1. boron-doped wurtzite GaN (16.7% of cation sites), fully relaxed, single Ga$_{40}$B$_8$N$_{48}$ SQS: r2SCAN+rVV10 (remark: this method missed its lab check) high-frequency relative permittivity ε$_∞$ perpendicular to c 5.35, ion-clamped dielectric constant parallel to c 5.60
2. wurtzite ZnO with 8.33% of the anions replaced by Se, fully relaxed Zn$_{48}$O$_{44}$Se$_4$ supercell: GGA-PBEsol (remark: the same calculation in r2SCAN+rVV10 missed its lab check) high-frequency relative permittivity ε$_∞$ perpendicular to c 5.60, ion-clamped dielectric constant parallel to c 5.84
3. Mg and Mo co-doped wurtzite GaN (12.5% and 4.17% of cation sites, respectively), fully relaxed, single Ga$_{40}$Mg$_6$Mo$_2$N$_{48}$ SQS: GGA-PBEsol (remark: the same calculation in r2SCAN+rVV10 missed its lab check) high-frequency relative permittivity ε$_∞$ perpendicular to c 6.35, ion-clamped dielectric constant parallel to c 6.71
4. magnesium-doped wurtzite ZnO (16.7% of cation sites), (0001) film, 0% epitaxial strain, one Zn$_{40}$Mg$_8$O$_{48}$ SQS supercell: r2SCAN+rVV10 (remark: this method missed its lab check) high-frequency relative permittivity ε$_∞$ perpendicular to c 3.97, ion-clamped dielectric constant parallel to c 4.04